Simulation summary

PBEsol run on ZnSnO₃ (C2/m, No. 12) finished: static dielectric constant ε0 = 11
PBEsol run on Au₃AsS₃ (R3c, No. 161) finished: static dielectric constant ε0 = 14
PBEsol run on CaZn₂P₂ (C2/m, No. 12) (remark: doubtful) finished: static dielectric constant ε0 = 19
PBEsol run on Sr₃CdF₈ (Pm-3m, No. 221) finished: static dielectric constant ε0 = 8
PBEsol run on GaBAsN (Cm, No. 8) finished: static dielectric constant ε0 = 14
PBE run on LiBaPdH3 (P63/mmc) finished: static dielectric constant ε0 = 16
LDA run on Mg4ZnO5 (Immm) finished: static dielectric constant ε0 = 11
PBEsol run on ordered AlAs₀.₂₅P₀.₇₅ (P-43m, No. 215) (remark: doubtful) finished: static dielectric constant ε0 = 11
PBE run on Li₂TaNbO₆ (R3, No. 146) finished: static dielectric constant ε0 = 24
PBE run on Sr2HfTiO6 (I4/m) finished: static dielectric constant ε0 = 75 [experimental value: SrHf0.5Ti0.5O3 (alloy): static permittivity = 62.8 (epitaxial film, grown at 750 °C)]
PBEsol run on Al₄PSb₂As (I-4, No. 82) (remark: doubtful) finished: static dielectric constant ε0 = 13
PBEsol run on Zr₂GeSi₃N₈ (Pm, No. 6) finished: static dielectric constant ε0 = 13
PBEsol run on Na₄MgCdCl₈ (P2/m, No. 10) finished: static dielectric constant ε0 = 8
PBEsol run on Cu₃TaSeS₃ (R3m, No. 160) finished: static dielectric constant ε0 = 7
PBEsol run on HfTiO4 (P4/nbm) finished: static dielectric constant ε0 = 33 [experimental value: HfTiO4 (Pbcn): static permittivity = 33.3 (ceramic, quenched (high) form)]
PBEsol run on YScIn₂N₄ (Pmm2, No. 25) finished: static dielectric constant ε0 = 53